DFT results

pristine W(110), reaction HfCp(NMe2)3 → C11H22HfN3* + H* (by C-H scission; HfCp(NMe2)3 = (cyclopentadienyl)tris(dimethylamido)hafnium) at a full inhibitor layer of isopropanol (bound by iPrOH → C3H7O* + ½ H2; 4.0 per nm²), less one molecule per cell,, in-plane cell area 1.48 nm²
functional: r2SCAN+rVV10
remark: an unconfirmed saddle
Bader charge of the reacting W atom at the transition state: 0.22 e
Bader charge of the reacting C atom at the transition state: 0.18 e
Bader charge of the reacting H atom at the transition state: -0.19 e